Calculated properties

LaAgSb (P6_3/mmc) | HSE06 hybrid DFT | shear modulus (Hill average) 38.09 GPa | Young's modulus (Hill average) 95.32 GPa | elastic constant C11 123.0 GPa | elastic constant C12 53.74 GPa | elastic constant C13 38.20 GPa | elastic constant C33 84.02 GPa
WCo4Pt (F-43m) | DFT (PBEsol) | bulk modulus 287 GPa
Cd3MgS2Te2 (R3m) | r2SCAN meta-GGA | electron effective mass 0.14 m_e
SbSe2 (C2/m), +2% biaxial strain in the (001) plane | evGW0@PBEsol | computed band gap 1.11 eV
CsCl-type rhodium aluminide, -1.5% biaxial strain in the (001) plane | HSE06 hybrid DFT | density of states within about 0.2 eV of the Fermi level 0.195 states/eV per atom | mean Fermi velocity 8.251 10⁵ m/s
Ti2SnN (P6_3/mmc) | PET-MAD-S 1.6 (machine-learned potential) | bulk modulus 129 GPa
BaCa4Te3Se2 (Cm), +1.2% biaxial strain in the (010) plane | HSE06 hybrid DFT | computed band gap 2.32 eV
BaVO2H (P4/mmm) | GAM | density of states within about 0.4 eV of the Fermi level 0.512 states/eV per atom | largest spin moment on one atom 1.717 μB